DFT results

rev-vdW-DF2 predicts that the reaction Ir(cod)(Cp)* → Ir(cyclo[CCHCHCHCH])(cod)* + H* on Ir(111) precovered with 1.2 (Cp) per nm² (1.61 nm² cell, cod: 1,5-cyclooctadiene) (remark: this method missed its lab check on clean surfaces' barriers; it binds differently on the clean surface) has a transition-state destabilisation relative to the clean surface, both energies referenced to the gas (positive = less stable) of 0.41 eV.
r2SCAN+rVV10 predicts that the reaction O-Si(SiCl3)Cl2* + Me2NNH2 → O-Si(SiCl3)Cl(NHNMe2)* + HCl (co-reactant's ligand exchange; following O-H* + Si2Cl6 → O-Si(SiCl3)Cl2* + HCl; the grafted Si is bonded to one O of the surface; SiCl3 = trichlorosilyl) on (101) face of α-cristobalite (SiO<sub>2</sub>) bearing 4.9 single silanols (≡Si–OH) per square nanometre (lateral cell size 1.63 nm²) has a post-reaction bond distance R(Si-N) of the newly formed bond of 1.72 Å and a post-reaction bond distance R(H-O) of the newly formed bond of 0.99 Å.
PBEsol predicts that Ca-Ti co-doped wurtzite GaN with 8.33% Ca and 8.33% Ti on the cation sites ((0001) film, 0% biaxial strain, one Ga<sub>40</sub>Ca<sub>4</sub>Ti<sub>4</sub>N<sub>48</sub> SQS) (remark: the same calculation in r2SCAN+rVV10 missed its lab check) has an ordinary component of the high-frequency dielectric tensor, E ⊥ c of 6.30 and an ε<sub>∞</sub> parallel to c of 6.58.
r²SCAN predicts that the Sr<sub>Hf</sub>–Ta<sub>Hf</sub> pair in monoclinic hafnia (P2<sub>1</sub>/c) (q = -1) has a Bader charge of one O atom 4.0 Å from the defect center of -1.35 e, a q<sub>Bader</sub>(Hf) averaged over 3 atoms 4.5 Å from the defect center of 2.64 e and a Bader charge of one O atom 5.7 Å from the defect center of -1.29 e.
r²SCAN predicts that Cd substituting for Ti at the (11-21)[1-100] symmetric tilt grain boundary in hcp Ti (36-site bicrystal, 5.1 Å wide at its narrowest, GBs every 13 Å, one Cd atom per 0.25 nm² of GB, strained along the GB normal at 0 K with lateral lattice constants fixed, ε = 0 at the pristine bicrystal length, positive = tensile) (remark: a lower structure of the boundary may exist; the cell's two boundaries interact; the boundary hardly binds this guest, so it's unlikely to reach this coverage; not fully relaxed) has a normal stress σ at a strain of 16.5% of 10.3 GPa and a normal stress σ at a strain of 18% of 9.9 GPa.
RPBE//rev-vdW-DF2 gives the reaction Cl<sub>2</sub>* → 2 Cl* on Si-terminated NiSi<sub>2</sub>(111) (remark: no saddle, as the path falls straight to the products; a reactant or product has no intact minimum) a barrier along the proposed path, relative to the gas-phase reactant of 0.12 eV.
r2SCAN ΔSCF on r2SCAN+rVV10 geometries gives an F atom (bonded to Si of the surface) of reacted WF6 (split into F5W (on N) and F (on Si)) on amorphous Si3N4 with 4.3 F and 4.3 NH per nm² (coverage 0.86 per nm²) (remark: not checked against measurements; one small patch, and a learned potential made the glass; the surface is metastable, as it has a lower form; other products may be lower) an E<sub>B</sub>(F 1s) − E<sub>B</sub>(F 1s, F bonded to W in WF<sub>6</sub> gas) of -2.20 eV, a F 1s BE shift, initial-state part (reference: F bonded to W in gas-phase WF<sub>6</sub>) of -1.61 eV and a final-state term of ΔBE(F 1s) vs. gas-phase WF<sub>6</sub> (reference F bonded to W) of -0.59 eV.
HSE06-D3(BJ)//r2SCAN+rVV10 predicts that the reaction Zn* + 2 F* + HBr(g) → ZnFBr(g) + HF(g) at the added Zn atom (originally bonded to 5 F) on ZnF2(110) with one added ZnF2 unit (1.65 nm² cell) (remark: r2SCAN+rVV10 missed its lab check on which materials etch) has an overall reaction energy, normalized per atom removed of 1.23 eV.
rev-vdW-DF2//r2SCAN+rVV10 gives the reaction Cu(acac)2 → Cu(acac)* + acac* (dissociative adsorption) on bare Mo(110) surface (lateral cell area of 1.12 nm²) (remark: r2SCAN+rVV10 missed its lab check on barriers; a higher saddle may lie on the way; a lower path may exist; crowded by its periodic images; the saddle covers only a later part of the step; the saddle covers only part of the step; the saddle may be that of another motion) a reverse activation energy of 0.61 eV.
HSE06 gives P<sub>Se</sub> in ordered Mg<sub>0.5</sub>Zn<sub>0.5</sub>Se (P-4m2) (chemically ordered alloy) (remark: the host's gap may be too narrow; not checked against measurements) an acceptor ionization energy (0/-1) of 1.01 eV and an E<sub>CBM</sub> - E(0/-1) of 1.93 eV.
RPBE//r2SCAN+rVV10 predicts that the removal of one surface atom as Si(g) on S/Si(100), coverage 1.7 S nm⁻², adsorbed on the clean p(2×2) buckled-dimer reconstruction (A = 1.18 nm² per surface cell) (remark: not checked against measurements; an upper bound) has a ΔE<sub>removal</sub> at the most favorable site found, with any ligands drawn from the surface of 4.73 eV.
r²SCAN gives a Ga atom (bonded to 4 O; 3.53 Å from the defect) at an O vacancy (charge +2; the missing O was bonded to 2 Ga and 1 Zn; nearest metals Ga at 1.8 Å, Zn at 2.4 Å, Ga at 2.5 Å, Ga at 3.2 Å and Ga at 3.5 Å) in a-Ga-Zn-O (cation ratio Ga:Zn = 5:1) (remark: such values missed their lab check; a learned potential made the glass) a ⁷¹Ga quadrupolar coupling constant C_Q of 11.3 MHz and a quadrupolar asymmetry parameter η<sub>Q</sub> of 0.89.
r2SCAN+rVV10 gives the reaction Si-O + CH3OH → Si-OCH3 + H-O of one molecule with one Si-O bond in organosilicate glass (SiCOH) with 25% of its bridges as Si-CH<sub>2</sub>-Si (Si<sub>32</sub>C<sub>16</sub>O<sub>48</sub>H<sub>32</sub> model) (product structure for one 1.62 Å bond taken as typical, between an attacked Si with 3 O and 1 C nearest neighbours and a leaving O with 2 Si at 133° to the bond) (remark: the glass is a bond-switching model) a Si–O distance for the scissile bond (attacked to departing atom) of 2.96 Å, an internuclear distance r between the attacked silicon and the oxygen of the attacking molecule of 1.64 Å, an internuclear distance r from the transferred H to the O of the attacking molecule of 3.29 Å and an O(leaving)–H(transferred) distance of 0.97 Å.
HSE06 gives C on O's site next to Zr on Al's site in alpha-Al2O3 (R-3c) (in its lowest form at each charge) (remark: not checked against measurements) a hydrostatic strain-induced shift in formation energy for charge state q = -1 at ΔV/V = -1.5%, with E<sub>F</sub> at the valence band maximum of 428 meV, a hydrostatic strain-induced shift in formation energy for charge state q = -1 at ΔV/V = +1.5%, with E<sub>F</sub> at the valence band maximum of -419 meV, a formation enthalpy change of the defect in charge state -1 with -2% equibiaxial strain in the (001) plane, Fermi energy at the valence-band edge of 956 meV, a formation enthalpy change of the defect in charge state -1 with +2% equibiaxial strain in the (001) plane, Fermi energy at the valence-band edge of -1121 meV, a strain-induced shift in formation energy for the lowest-energy defect orientation, uniaxial stress along [100], -1% strain, q = -1, E<sub>F</sub> = E<sub>VBM</sub> of 153 meV and a strain-induced shift in formation energy for the lowest-energy defect orientation, uniaxial stress along [100], +1% strain, q = -1, E<sub>F</sub> = E<sub>VBM</sub> of -210 meV.
HSE06 predicts that the La<sub>Zr</sub>–H<sub>i</sub> pair in zirconium silicate (I4<sub>1</sub>/amd) (charge +2, spin 1, about C1 symmetry, nucleus: Zr with 8 O at 2.05 to 2.31 Å, 8.31 Å from the atom with the most spin) (remark: the defect's images may have set the spin's place; the isotropic part is numerically unsure by about 3 MHz; the isotropic part lacks core polarization) has a ⁹¹Zr isotropic hyperfine coupling constant of 5.27 MHz.
PBEsol gives titanium disilicide (P6<sub>2</sub>22) (C40 structure, (11-21)[-12-1-3] shear, all other stress components relaxed) (remark: not checked against measurements) a shear strain (engineering) at peak stress of 26.8 %.
rev-vdW-DF2 predicts that an ordered monolayer of the thiol C12H23F3S (R-SH → RS* + ½ H2, R = 12,12,12-trifluorododecyl) on pristine Rh(111) (remark: not checked against measurements; a small difference, which magnifies errors) has a differential reaction energy per molecule from 3.22 to 4.02 molecules/nm² (negative = favorable) of -3.1 eV and a differential reaction energy per molecule from 4.02 to 4.60 molecules/nm² (negative = favorable) of -2.1 eV.
optB86b-vdW on r2SCAN geometries gives Sn<sub>Zr</sub> in zirconium (P6<sub>3</sub>/mmc) (remark: not checked against measurements) a dissolution energy of Sn, referenced to bulk Sn of -1.28 eV.
HSE06 predicts that Sn<sub>Mg</sub> in rock-salt magnesium oxide (spin-1/2 center with net charge +1 and approximately cubic (O<sub>h</sub>) symmetry) (remark: this charge is never the stable one) has an integrated spin density summed over all Mg sites of 0.07 electrons, an integrated spin density summed over all O sites of 0.60 electrons and an integrated spin density summed over all Sn sites of 0.33 electrons.
HSE06 gives As<sub>Ga</sub> in 3C-gallium phosphide (charge -1, spin 1/2, about C3v symmetry, nucleus: P with 4 Ga at 2.35 to 2.36 Å, 5.39 Å from the atom with the most spin, mean of 3 alike) a N↑ − N↓ in the atom's Voronoi cell of 0.012 electrons, a net s-electron spin within the atom's projector augmented-wave sphere of 0.002 electrons and a l = 1 component of the spin population in the atom's PAW sphere of 0.004 electrons.
r2SCAN+rVV10//rev-vdW-DF2 gives the reaction Ru(cymene)(chd)* + O* → Ru(chd)* + cyclo[C(CH(CH3)2)CHCHC(CH3)(O)CHCH]* on Ru(10-15) precovered with 5.9 O per nm² (1.69 nm² cell, chd: 1,3-cyclohexadiene, cymene: p-cymene) (remark: the same calculation in rev-vdW-DF2 missed its lab check on clean surfaces' barriers; the layer rearranges into a higher form than its reference, and a lower one may exist; the search may have missed a lower arrangement of the layer; an earlier saddle may be higher; the clean surface's cell may differ in width) a transition-state destabilisation relative to the clean surface, both energies referenced to the gas (positive = less stable) of 2.64 eV.
finite-field PBEsol gives those unreacted Ge-H bonds that were held in place (9 per cell) around the step GeH3* → GeH* + H2(g) (at two bonded surface atoms (Ge-GeH3 and Ge-H)) on Ge(110) surface with all other sites capped by H (A<sub>cell</sub> = 1.4 nm²) (remark: not checked against measurements; the product may have lower forms; each bond is taken as a local mode) a total IR intensity of their stretching modes after the reaction step (electric field normal to the surface) of 96 km/mol.
RPBE ΔSCF on r2SCAN+rVV10 geometries predicts that a Cl atom (in Cl4Ta; bonded to Ta) of the adsorbed product of the step TaCl5 → TaCl4* + Cl* on pristine Cu(111) (adsorbed at a surface density of 1.14 × 10¹⁴ per cm²) (remark: its lab check passed, but had no case like this; the product may have lower forms) has a Cl 2p3/2 core-level binding energy (CLBE, Fermi-level reference, aligned to one measured peak) of 198.70 eV.
RPBE on rescaled r2SCAN geometries gives an additional B atom in a-WN (mean over sampled cells, zero-point vibrations neglected) (remark: not checked against measurements; one hop may have a higher saddle; an unconverged hop may be higher; for H in metallic glasses such barriers are mostly above the measured ones; a learned potential made the glass) an E<sub>a</sub>,P per atom (α-rhombohedral B as reference) of 1.98 eV.